Computed values

compound & space group & functional & result \\
\hline
AuPt2Sc4Zn & R-3m, no. 166 & r2SCAN meta-GGA & reflectance (450 nm) 24 %; reflectance (550 nm) 38 %; reflectance (633 nm) 53 %; reflectance (650 nm) 55 % \\
FN3Sr & P21/m, no. 11 & r2SCAN meta-GGA & shear modulus 20.7 GPa; Young's modulus 52.3 GPa; Poisson ratio 0.26; density 3.42 g/cm³; hydrostatic bulk modulus 30.4 GPa; universal anisotropy index 2.6 \\